According to harmonic transition-state theory on rev-vdW-DF2, the reaction Al(CH3)3* → Al(CH3)2* + CH3* on Al/Ir-terminated IrAl(110) precovered with 2.9 PF3 per nm² (1.02 nm² cell) (remark: this method missed its lab check on clean surfaces' barriers; a bond is so stretched that an adsorbate may be little more than its pieces; an adsorbed state may be short-lived; no saddle, as the path falls straight to the products) has a log10(k$_{f}$/s⁻¹) at 200 °C of 13.0, a log10(k$_{f}$/s⁻¹) at 300 °C of 13.1 and a log10(k$_{f}$/s⁻¹) at 400 °C of 13.1.
According to optB88-vdW//rev-vdW-DF2, H$_{2}$O/Ru(10-15) precovered with p-cymene at a density of 0.6 nm⁻² (1.69 nm² cell, cymene: p-cymene) (remark: the same calculation in rev-vdW-DF2 missed its lab check on clean surfaces; the search may have missed a lower arrangement of the layer; the clean surface's cell may differ in width) has a change in adsorbate binding energy from the clean surface (positive = weakened, negative = strengthened) of 0.00 eV.
According to rev-vdW-DF2, Sb_Se defect in a free-standing 1T-SnSe$_{2}$ monolayer (remark: a shallow level, mostly set by the cell's size; depends on the cell's size; such values missed their lab check) has a charge-state transition level (+/0) referenced to the VBM of 0.40 eV, a charge-state transition level (+/0) under the CBM of 0.31 eV and a defect level ε(+1/0) with respect to the vacuum level of -5.77 eV.
At the r²SCAN level, a Ga atom (bonded to 4 O; 2.51 Å from the defect) at interstitial H (charge -1; as a hydroxyl; nearest metals Ga at 2.5 Å, Ga at 2.5 Å, Ga at 2.7 Å, Ga at 2.9 Å and Ga at 3.1 Å) in amorphous Ga2O3 (remark: such values missed their lab check; a learned potential made the glass; metals trap two of the electrons) shows a C_Q(⁷¹Ga) of 20.2 MHz and an electric-field-gradient (EFG) asymmetry η of 0.69.
According to ωB97M-V/SMD//B3LYP-D4, the wet-etch step in which H$_{3}$PO$_{4}$ in water breaks the Ge-O bond of the GeO$_{2}$ cluster model Ge(OH)$_{3}$-OGe(OH)$_{3}$ (cluster-continuum, 1 added explicit waters, etchant at 1 M, addition–elimination via an adduct) (remark: this method missed its lab check; the change with temperature is unreliable) has a largest free energy barrier at 80 °C measured from the reactants or any preceding minimum of 44.8 kJ mol⁻¹, a log₁₀(k$_{TST}$/s⁻¹) per bond (80 °C, [etchant] = 1 M) of 6.2, a largest free energy barrier at 160 °C measured from the reactants or any preceding minimum of 62.4 kJ mol⁻¹ and a log₁₀(k$_{TST}$/s⁻¹) per bond (160 °C, [etchant] = 1 M) of 5.4.
At the r2SCAN with semicore states level, an O atom (bonded to 2 Ga and 1 Zn at 1.83 to 2.03 Å) in In-Ga-Zn oxide (amorphous, 1:4:1 metal atomic ratio) (quenched, defect-free, sample ID 7) (remark: such values missed their lab check; a learned potential made the glass) shows a ¹⁷O quadrupolar coupling constant C_Q of 5.02 MHz.
According to DD-r2SCAN, Hf on La's site next to N on O's site in hexagonal La2O3 (P-3m1) (in its lowest form at each charge) (remark: the supercell may bias an open shell's anisotropy; not checked against measurements) has a dE_f/dε_∥ ((001) biaxial strain, tension positive, charge state -1, E$_{F}$ = E$_{VBM}$) of -4 meV/%, a strain derivative of the defect formation energy for uniaxial stress along [100] (tensile strain positive), charge state -1, E$_{F}$ at the VBM, minimum over defect orientations of -67 meV/% and a max ∂E$_{form}$/∂ε for [100] uniaxial stress, tension positive, maximum taken over orientations, charge state q = -1, ε$_{F}$ = VBM of 33 meV/%.
At the G0W0@ωB97X-D3(BJ)//ωB97X-D3(BJ) level, gaseous WBr3 (name: tungsten tribromide) (remark: not checked against measurements) shows a binding energy of occupied level 7 counted down from the HOMO, degenerate levels counted once of 12.6 eV, a binding energy of occupied level 8 counted down from the HOMO, degenerate levels counted once of 12.9 eV, a binding energy of occupied level 9 counted down from the HOMO, degenerate levels counted once of 13.6 eV and a binding energy of occupied level 10 counted down from the HOMO, degenerate levels counted once of 24.2 eV.
According to HSE06, Cu on Hf's site in HfSiO4 (I41/amd) (charge -2, spin 1/2, about C2v symmetry, nucleus: Hf with 8 O at 2.01 to 2.30 Å, 3.57 Å from the atom with the most spin, mean of 2 alike) (remark: hardly checked against measurements for such a metal; the isotropic part lacks core polarization) has a ¹⁷⁷Hf HFC principal value A$_{ii}$ (lowest in magnitude) of -1.10 MHz, a ¹⁷⁷Hf A-tensor eigenvalue of intermediate magnitude of -1.26 MHz and a hafnium-177 hyperfine interaction tensor eigenvalue farthest from zero of -1.27 MHz.
At the ωB97M-V//r2SCAN+rVV10 level, the reaction Y* + 3 HCl(g) + 2 pyridine(g) → Y vacancy holding 3 H + YCl3(py)2(g) (py = pyridine) at a top Y atom (originally bonded to 5 O) on clean Y$_{2}$O$_{3}$(111), bixbyite (D5_3) structure (1.94 nm² supercell) (remark: not checked against measurements) shows an energy of the overall reaction per atom removed of -2.98 eV.
At the DD-r2SCAN level, antisite sulfur on the zinc sublattice ($\mathrm{S_{Zn}}$) in sphalerite (ZnS) (most stable geometry for each charge state) (remark: not checked against measurements) shows a lowest principal value of the elastic dipole tensor for q = -1, E$_{F}$ = E$_{VBM}$ (positive = expansive) of 3.5 eV, a middle principal elastic dipole moment at charge -1, Fermi level at VBM (sign convention: positive expands the crystal) of 4.6 eV and a most positive principal value of the elastic dipole tensor for charge state -1, Fermi level pinned at the VBM (positive for an expansive defect) of 8.8 eV.
According to HSE06, a silicon interstitial defect ($\mathrm{Si_{i}}$) in cubic Sc$_{2}$O$_{3}$ (Ia-3, #206) (remark: a lower state may be missing; a charge may not be stable; this method missed its lab check on levels) has an emission bandwidth at 300 K for hole capture by a center of charge +1 of 0.63 eV.
According to r2SCAN+rVV10, the etch step H2O2(g) → H2O (near the surface, with no covalent bond to it) + O (on a further Ge and its neighbour Ge), with the surface's Ge-Ge and Ge-Ge parted (the first reaction of H2O2 near the Ge-Ge back bond of (*Ge)(*Si)(*SiH)GeH) on hydrogen-passivated Si$_{0.5}$Ge$_{0.5}$(100)-2×1 surface with a single H bonded to every dimer atom (near the site: one Ge that starts bonded to Si at 2.38, Ge at 2.44, Ge at 2.44 and Ge at 2.46 Å, 1.22 nm² cell) (remark: this method missed its lab check on barriers; another bond may react more easily; one random arrangement of the alloy) has a reaction barrier measured from the adsorbed initial state of 0.75 eV, an energy of the transition state with respect to the infinitely separated reactants of 0.46 eV, a reverse barrier height of 1.96 eV and an overall activation barrier ΔE‡ (largest uphill difference between any state and a subsequent one) of 0.75 eV.
At the ωB97M-V/SMD//B3LYP-D4 level, the first transition state in the aqueous cleavage of the Zn-O bond of Zn(OH)(H2O)2-OGa(OH)2(H2O) (a cluster model of an oxide of In, Ga, Zn or Sn, such as IGZO or ITO) by H3PO4 (3 further explicit waters, etchant at 1 mol/L, a path on which the metal first binds the new group; at this point: Zn-O forms) shows a Zn-O Wiberg bond order (bond to the leaving group) of 0.14 and a Wiberg bond order of the Zn–O bond being formed of 0.04.
At the r2SCAN with semicore states level, an O atom (bonded to 3 Ga at 1.85 to 1.89 Å) in amorphous gallium zinc oxide with an atomic Ga:Zn ratio of 2:1 (quenched, defect-free, sample ID 6) (remark: such values missed their lab check; a learned potential made the glass) shows a ¹⁷O quadrupolar coupling constant C_Q of 5.88 MHz.
At the r²SCAN level, a Ga atom (bonded to 4 O; 3.66 Å from the defect) at an O vacancy with one H 2.2 Å away (charge -1; as H on metal; the missing O was bonded to 3 Ga; the metals nearest to the vacant site are Ga at 1.6 Å, Ga at 1.6 Å, Ga at 2.5 Å, Ga at 3.2 Å and Ga at 3.3 Å) in In-Ga-Zn oxide (amorphous, 1:3:2 metal atomic ratio) (remark: such values missed their lab check; a learned potential made the glass; metals trap two of the electrons, and in HSE06 such forms are almost never as stable as charge +1) shows a C_Q(⁷¹Ga) of 28.0 MHz and an electric-field-gradient (EFG) asymmetry η of 0.56.
At the rev-vdW-DF2 level, the band of the O-H stretch of hydrogen-bonded OH bonded to two Zr (the lower in wavenumber of 2 such; one mode per cell) at the reacting site after the step O-H* + MoO2Cl2 → O-MoO2Cl* + HCl on hydroxylated monoclinic ZrO$_{2}$(001) slab carrying 7.5 bridging OH groups per square nanometer (1.1 nm² surface cell) (remark: the product may have lower forms) shows an average length of the bonds undergoing the stretching vibration of 1.009 Å.
At the one-shot HSE06 on r2SCAN+rVV10 orbitals and geometries level, a free-standing (010) film of 6 cation layers cut from polar orthorhombic (Pca21) ZrO2 (polar axis c, 2×1 cell, bare, doped with 1 Ti for Zr per 54 Å² cell, dopants in the second cation layer) (remark: not checked against measurements; the k-mesh can miss a band edge) shows an ionization energy of the surface near the dopants of 8.57 eV, an ionization energy at the surface far from the dopants of 8.76 eV, a depth of the conduction band minimum below the vacuum level of the face near the dopants of 3.52 eV, an electron affinity χ on the far side of the film of 3.70 eV and a theoretical band gap (counting any surface states) of 5.06 eV.
According to ωB97X-D3(BJ), the gas-phase reaction WF6 + Si(NH2)(OSiH3)3 → W(NH2)F5 + SiF(OSiH3)3 (second reactant: a molecular model of an amino group on oxide; surface modeled: silicon oxynitride) has a molar entropy of the transition structure for elementary step 1 of 2 on the singlet PES relative to the separated reactants (298 K, 1 bar) of -220.2 J/(mol K) and a ΔZPE‡ relative to separated reactants (singlet path, step 1 of 2) of 13.3 kJ mol⁻¹.
According to PBE0-D3(BJ)//ωB97X-D3(BJ), the pre-reactive complex for the silylation reaction RuF5 + Si2Cl6 → Ru(SiCl3)F4 + SiCl3F in the gas phase (multiplicity = 4) (remark: not checked against measurements) has an enthalpy change from the free reactants at 298 K of -70.5 kJ mol⁻¹.
At the transition-state theory on RPBE with r2SCAN+rVV10's prefactor level, a S adatom on Pt(100) (remark: the same calculation in r2SCAN+rVV10 missed its lab check on barriers) shows a per-path rate constant for hopping in the lowest-barrier direction at 25 °C of 0.17 s⁻¹, a per-path rate constant for hopping in the lowest-barrier direction at 100 °C of 83 s⁻¹, a per-path rate constant for hopping in the lowest-barrier direction at 250 °C of 97000 s⁻¹ and a per-path rate constant for hopping in the lowest-barrier direction at 400 °C of 4.8e+06 s⁻¹.
According to PBEsol (partly with r2SCAN force constants) + T-matrix and Boltzmann transport, a substitutional cerium impurity at the aluminum site ($\mathrm{Ce_{Al}}$) in wurtzite AlN (P6$_{3}$mc, #186) (1 × 10²⁰ cm⁻³ neutral defects, each with 1 unpaired spin) (remark: the same calculation in r2SCAN missed its lab check; leaves out scattering by the defect's spin or reorientation; sensitive to a small gap between the defect's levels) has a mean inverse phonon lifetime at 2 THz from the defect mass difference alone of 3.8 ns⁻¹, a mean inverse phonon lifetime at 3 THz from the defect mass difference alone of 46 ns⁻¹, a mean inverse phonon lifetime at 4 THz from the defect mass difference alone of 390 ns⁻¹, a mean inverse phonon lifetime at 6 THz from the defect mass difference alone of 90 ns⁻¹, a mean inverse phonon lifetime at 8 THz from the defect mass difference alone of 65 ns⁻¹ and a mean inverse phonon lifetime at 12 THz from the defect mass difference alone of 68 ns⁻¹.
At the HSE06 level, a single H trapped at an O vacancy in amorphous Ga–Sn–O with an Ga:Sn cation ratio of 1:1 (remark: a learned potential made the glass; not checked against measurements; leaves out levels buried in the valence band; some of its traps are shallow in r2SCAN, and may ionise in a larger cell) shows a standard deviation across sites of the occupied Kohn–Sham defect state energy, in the -1 charge state of 0.35 eV.
According to optB88-vdW//rev-vdW-DF2, Al(CH$_{3}$)$_{2}$Cl* → Al(CH$_{3}$)Cl* + CH$_{3}$* over Al$_{3}$Sc(111) terminated by Al and Sc, CH$_{3}$ precoverage 8.6 nm⁻² (supercell area of 1.16 nm²) (remark: the same calculation in rev-vdW-DF2 missed its lab check on clean surfaces' barriers; it binds differently on the clean surface) has a ΔE$_{a}$,app (covered − clean), with gas-phase reference states of 2.46 eV.
According to LAK ΔSCF on r2SCAN geometries, an O atom (neighbours Zn at 1.82 Å (which has 3 O), Ga at 1.87 Å (4 O), Zn at 1.97 Å (4 O); 3.85 Å from the defect) at an O vacancy with one H 2.1 Å away (charge +1; as H on metal; the missing O was bonded to 3 Ga; the metals nearest to the vacant site are Ga at 1.9 Å, Ga at 2.2 Å, Ga at 2.4 Å, Zn at 2.6 Å and Zn at 2.7 Å) in amorphous gallium zinc oxide with an atomic Ga:Zn ratio of 1:2 (remark: not checked against measurements; a learned potential made the glass; without the cell's charged background, about 0.2 eV higher per unit of positive charge) has an O 1s XPS binding energy shift vs. the mean over O atoms in the defect-free film of 0.37 eV.
At the rev-vdW-DF2 level, the reaction Pt(CH2CHCH2)2* + H* → Pt(CH2CHCH2)* + CH3CHCH2* on Si-terminated PtSi(011) (axes b < a < c) precovered with 2.5 H per nm² (supercell area of 1.58 nm²) (remark: this method missed its lab check on clean surfaces' barriers; the barrier may be too low, as DFT didn't follow the whole path; DFT didn't follow the whole path) shows an activation barrier with respect to the separately adsorbed reactants of 1.79 eV.
At the r2SCAN+rVV10 level, a gain peak (mostly the antisymmetric C-H stretch of CH3 bonded to Al) in the infrared difference spectrum (after less before, reacting groups only, field normal to the surface, 20 cm-1 line width) of the step O-SiMe3* + Al2Me6 → O-Al2Me5* + SiMe4 (earlier: SiMe3(NMe2) binds at O-H and loses NMe2 as HNMe2) on alpha-cristobalite SiO$_{2}$ (101) surface carrying 4.9 × 10¹⁴ single silanols/cm² (1.6 nm² surface cell) (remark: such values missed their lab check in r2SCAN+rVV10; the product may have lower forms) shows a band position (harmonic approximation) of 3076 1/cm.
At the HSE06 ΔSCF level, an O atom (bonded to 1 Si at 1.61 Å and 1 Zr at 1.94 Å with an angle of 136°; 2.8 Å from the defect's centre; 0.4 Å into the amorphous SiO2 from the interface) at an O vacancy (charge 0; 0.3 Å into the amorphous ZrO2 from the interface) in a stack of a-ZrO$_{2}$ on a-SiO$_{2}$ (remark: atoms' shifts narrowly missed their lab check; one small model of the interface) shows an O 1s core-level shift (CLS) referenced to the same atom in the defect-free cell of -0.14 eV.
At the TASK on r2SCAN geometries level, Zn$_{2}$SnO$_{4}$ (P$_{4122}$) with 3.12% of the Zn atoms replaced by In (7.7×10²⁰ cm⁻³) (neutral dopants periodically arranged on sites of symmetry 2 with 6-fold oxygen coordination, undoped lattice constants from r2SCAN, SOC omitted) (remark: the same calculation in HSE06 missed its lab check; another form is close in energy, and other methods may prefer it) shows a theoretical band-gap change ΔE$_{g}$ for jellium electron doping of the pure host to the same carrier concentration of -0.028 eV, an optical band gap widening (undoped host, same electron concentration, jellium background) of 0.858 eV, an electron optical mass in the jellium-doped pure host at equal carrier density of 0.414 mₑ and a bare plasma energy of the jellium-doped host at the same electron density of 1.60 eV.
At the r2SCAN+rVV10 on r2SCAN geometries level, the recoil ejection of SiH from the surface of hydrogen-terminated silicon (111) surface with one H on each topmost atom (kicked group SiH, all atoms together (3 Si-Si bonds to the surface, Si height 1.50 Å below the highest atom), launched at 50° to the outward surface normal, azimuth random among open directions, cell area 1.15 nm², 0 K) (remark: the same calculation in r2SCAN missed its lab check on differences between elements' cohesive energies) shows an energy cost of removing a neutral SiH group with both fragment and surface held rigid of 7.11 eV.
At the HSE06 on r2SCAN geometries level, a primary Al recoil in cubic AlSb (F-43m, #216) (single 20.6 eV recoil along [-1 0.15 0.55] in a 144-atom cell at 0 K, 4-fold Sb coordination, launched 46° from the vector to a bonded neighbour, initial line of flight passing 1.2 Å from the Sb atom 5.0 Å ahead) (remark: not checked against measurements) shows a total formation energy of the relaxed residual defects of 4.93 eV.
According to a mean-field microkinetic model on optB88-vdW//rev-vdW-DF2 (worse than guessing on published processes), molybdenum growth on Mo(110) by thermal ALD with sequential pulses of Mo((CH$_{3}$)$_{3}$CN)2Cl$_{2}$ and SiH$_{4}$ (doses: 10 Pa for 2 s then 100 Pa for 10 s, with 5 s purges) (remark: this model missed its lab check; the model has no sink for the precursor's carbon, so any that stays limits growth; no growth of Mo, with solid Si favoured; that may be false, as this functional puts deposition too far uphill) has a net Mo deposition per ALD cycle at 100 °C of 0.00 atoms/nm², a net Mo deposition per ALD cycle at 200 °C of 0.00 atoms/nm², a net Mo deposition per ALD cycle at 300 °C of 0.00 atoms/nm² and a net Mo deposition per ALD cycle at 400 °C of 0.00 atoms/nm².